DFT (LDA) gives a Co atom occupying an Ir lattice site in tetragonal barium iridium germanide (Ba3Ir4Ge4) [I-42m] (1 of 12 replaced) a mean density of states in a window of roughly ±0.4 eV centred on E_F of 0.554 states/eV per atom.

DFT-r2SCAN gives neutral antisite Ca on the Pd sublattice (site 2 of 4) in tetragonal intermetallic CaMg2Pd9 [P4/mmm] (periodic cell with 24 atoms) a mean density of states in a window of roughly ±0.4 eV centred on E_F of 0.627 states/eV per atom.

DFT-r2SCAN predicts that trigonal hafnium niobium molybdenum nitride (HfNb2Mo3N6) [P312] has a mean density of states in a window of roughly ±0.4 eV centred on E_F of 0.369 states/eV per atom.

DFT-r2SCAN gives Ag substituting for Ir in MoIrCo2 [P4/mmm] (1 in 8) a mean density of states in a window of roughly ±0.4 eV centred on E_F of 0.828 states/eV per atom, a near-E_F spin polarization of 12.07 %, a net magnetic moment of the simulation cell (spin only) of 14.06 μ_B and a largest on-site spin moment of 1.286 μ_B.

r²SCAN+SOC gives a Ga atom occupying a Si lattice site in hexagonal iron aluminum silicide (FeAl6Si2) [P-62m] (1 of 6 replaced) a mean density of states in a window of roughly ±0.4 eV centred on E_F of 0.360 states/eV per atom.

DFT-HSE06 predicts that tetragonal intermetallic Ca2Zn3Ga4Al [P-4m2] (remark: doubtful) has a mean density of states in a window of roughly ±0.4 eV centred on E_F of 0.237 states/eV per atom.

DFT-PBEsol predicts that a neutral vacancy on the Yb sublattice in cubic intermetallic YbRh2 [Fd-3m] (periodic cell with 24 atoms) (remark: doubtful) has a mean density of states in a window of roughly ±0.4 eV centred on E_F of 4.046 states/eV per atom and a net magnetic moment of the simulation cell (spin only) of 3.54 μ_B.

SCAN gives trigonal intermetallic AuCu5Sn6 [P-3m1] a mean density of states in a window of roughly ±0.4 eV centred on E_F of 0.302 states/eV per atom.